Calculations on monoclinic N6Si2Sr5 in #15 with r2SCAN meta-GGA yield a formation energy per atom of -1.20 eV per atom.

With r2SCAN meta-GGA, we obtain for rhombohedral CaMg9Y2 in #166 a formation energy per atom of -0.07 eV per atom.

Calculations on K3Sr2TcO6 in C2/m with r2SCAN meta-GGA yield a formation energy per atom of -2.12 eV per atom.

Calculations on Sr2Zn4In3Ga in P-4m2 with r2SCAN meta-GGA yield a formation energy per atom of -0.36 eV per atom.

With r2SCAN meta-GGA, we obtain for tetragonal GaLaZr in #129 a formation energy per atom of -0.45 eV per atom.

With r2SCAN+rVV10, we obtain for Ba6HgTe3I2 in C2/m a formation energy per atom of -1.69 eV per atom.

With r2SCAN meta-GGA, we obtain for Mn5Ru6Ge in Cmmm a formation energy per atom of -0.19 eV per atom.

Calculations on tetragonal Ca2GaGe4Zn3 in #115 with r2SCAN meta-GGA yield a formation energy per atom of -0.34 eV per atom.